We ran r²SCAN on PdTe5 (C2/m) (-2% biaxial strain in the (001) plane) and found that its longest center-to-vertex distance in the Te coordination polyhedron is 3.632 Å and its (001) out-of-plane strain is 1.716 %. When Pb₃SnTe₄ (C2/m) (-1% biaxial strain parallel to (001)) is calculated with r²SCAN, the longest center-to-vertex distance in the Te coordination polyhedron is 3.275 Å and the (001) out-of-plane strain is 0.659 %. We ran r²SCAN on Ge₂Se₃Sn₄Te₃ (P2/m) (at a pressure of 4 GPa) and found that its longest center-to-vertex distance in the Te coordination polyhedron is 3.103 Å and its relative change in volume ΔV/V0 is -6.603 %. When AsGeLa₄Te₂ (P2/m) (-1% biaxial strain parallel to (010)) is calculated with r²SCAN, the longest center-to-vertex distance in the Te coordination polyhedron is 3.302 Å and the (010) out-of-plane strain is 0.719 %. When Hg₂MgTe₆Zn₃ (Pmm2) (at a pressure of 4 GPa) is calculated with HSE, the longest center-to-vertex distance in the Te coordination polyhedron is 2.759 Å and the relative change in volume ΔV/V0 is -7.465 %. We ran r2SCAN+D3(BJ) on Ga₅InSe₃Te₃ (Cm) (at a pressure of 0.5 GPa) and found that its longest center-to-vertex distance in the Te coordination polyhedron is 2.811 Å and its relative change in volume ΔV/V0 is -2.451 %. We ran HSE on Pt2Ge2TeSe (P21) (+1% uniaxial strain along [010]) and found that its longest center-to-vertex distance in the Te coordination polyhedron is 2.643 Å and its mean strain normal to the load axis is -0.196 %. We ran r2SCAN+D3(BJ) on PtTa₂Te₆ (C2/m) (at a pressure of 2 GPa) and found that its longest center-to-vertex distance in the Te coordination polyhedron is 2.854 Å and its relative change in volume ΔV/V0 is -4.348 %. When Ag4TeSe2 (P1) (-1% uniaxial strain along [100]) is calculated with GGA-PBEsol, the longest center-to-vertex distance in the Te coordination polyhedron is 2.918 Å and the mean strain normal to the load axis is 0.424 %. We ran HSE on Al₃Ga₃S₆Se₂Te (Cm) (+2% biaxial strain parallel to (001)) and found that its longest center-to-vertex distance in the Te coordination polyhedron is 2.528 Å and its (001) out-of-plane strain is -1.323 %. When MoReS₂Te₂ (Imm2) (-1.6% biaxial strain parallel to (001)) is calculated with r²SCAN, the longest center-to-vertex distance in the Te coordination polyhedron is 2.895 Å and the (001) out-of-plane strain is 1.635 %. When As₄S₃Te₃ (Cm) (-1.2% biaxial strain parallel to (001)) is calculated with HSE06+D3, the longest center-to-vertex distance in the Te coordination polyhedron is 3.034 Å and the (001) out-of-plane strain is 0.735 %. We ran HSE06+D3 on C5H8Te3 (C2/c) (at 2 GPa) and found that its longest center-to-vertex distance in the Te coordination polyhedron is 2.162 Å and its relative change in volume ΔV/V0 is -16.64 %. We ran HSE on Cs₂PbTe₂ (Ibam) (+2.4% biaxial strain parallel to (001)) and found that its longest center-to-vertex distance in the Te coordination polyhedron is 3.165 Å and its (001) out-of-plane strain is -1.610 %. We ran HSE06+D3 on C2N2Te (Cmce) (at 4.5 GPa) and found that its longest center-to-vertex distance in the Te coordination polyhedron is 2.073 Å and its relative change in volume ΔV/V0 is -22.34 %. We ran r2SCAN+D3(BJ) on MoTe₆V₂ (C2/m) (under uniaxial strain of -0.75% in the [100] direction) and found that its longest center-to-vertex distance in the Te coordination polyhedron is 2.826 Å. When CdCu₂GeSe₂Te₂ (Fmm2) (under uniaxial strain of -2.4% in the [100] direction) is calculated with r²SCAN, the longest center-to-vertex distance in the Te coordination polyhedron is 2.805 Å and the mean strain normal to the load axis is 0.781 %. When zinc telluride (Pnma) (at a pressure of 0.5 GPa) is calculated with r²SCAN, the longest center-to-vertex distance in the Te coordination polyhedron is 2.611 Å and the relative change in volume ΔV/V0 is -3.544 %. When Cd5Hg2STe6 (Cm) (-1.2% biaxial strain in the (001) plane) is calculated with HSE, the longest center-to-vertex distance in the Te coordination polyhedron is 2.854 Å and the (001) out-of-plane strain is 1.423 %. We ran HSE06+D3 on S₅TeTiW₂ (Cm) (+1% biaxial strain parallel to (001)) and found that its longest center-to-vertex distance in the Te coordination polyhedron is 2.783 Å and its (001) out-of-plane strain is -0.855 %. We ran HSE on IrAsTe (Pca21) (-2.25% uniaxial strain along [010]) and found that its longest center-to-vertex distance in the Te coordination polyhedron is 2.633 Å and its mean strain normal to the load axis is 0.400 %. We ran r²SCAN on CdHg₄SSe₃Te (C222₁) (-1% biaxial strain parallel to (010)) and found that its longest center-to-vertex distance in the Te coordination polyhedron is 2.809 Å and its (010) out-of-plane strain is 1.507 %. We ran HSE on Cd₂PbSTe₂ (Imm2) (+1.5% biaxial strain parallel to (001)) and found that its longest center-to-vertex distance in the Te coordination polyhedron is 3.122 Å and its (001) out-of-plane strain is -2.208 %. We ran HSE on PbRb₂Te₂ (Ibam) (+1.5% biaxial strain parallel to (001)) and found that its longest center-to-vertex distance in the Te coordination polyhedron is 3.158 Å and its (001) out-of-plane strain is -1.109 %. When HfSSe₂TaTe (C2/m) (-1.6% biaxial strain parallel to (010)) is calculated with r2SCAN+D3(BJ), the longest center-to-vertex distance in the Te coordination polyhedron is 2.803 Å and the (010) out-of-plane strain is 0.402 %. We ran r2SCAN+D3(BJ) on 1T'-molybdenum(IV) telluride (at a pressure of 2 GPa) and found that its longest center-to-vertex distance in the Te coordination polyhedron is 2.804 Å and its relative change in volume ΔV/V0 is -5.084 %. We ran r2SCAN+D3(BJ) on Hf₃Se₄Te₂ (C2/m) (at a pressure of 2 GPa) and found that its longest center-to-vertex distance in the Te coordination polyhedron is 2.859 Å and its relative change in volume ΔV/V0 is -5.859 %. When AgInSTe (I2₁2₁2₁) (under uniaxial strain of +2% in the [100] direction) is calculated with r²SCAN, the longest center-to-vertex distance in the Te coordination polyhedron is 2.806 Å and the mean strain normal to the load axis is -0.775 %. When HfPt2Se4Te2 (Cm) (-2% biaxial strain in the (001) plane) is calculated with r2SCAN+D3(BJ), the longest center-to-vertex distance in the Te coordination polyhedron is 2.907 Å and the (001) out-of-plane strain is 2.361 %. We ran r2SCAN+D3(BJ) on Bi₄S₃Te₃ (Cm) (+1.5% biaxial strain parallel to (0001)) and found that its longest center-to-vertex distance in the Te coordination polyhedron is 3.035 Å and its (0001) out-of-plane strain is -1.667 %. When SeSr₄Te₃ (Cmmm) (under uniaxial strain of -1.2% in the [100] direction) is calculated with HSE, the longest center-to-vertex distance in the Te coordination polyhedron is 3.373 Å and the mean strain normal to the load axis is 0.334 %. When Cu₂SeTe₂Ti (Cmc2₁) (under uniaxial strain of -0.5% in the [010] direction) is calculated with r²SCAN, the longest center-to-vertex distance in the Te coordination polyhedron is 2.911 Å.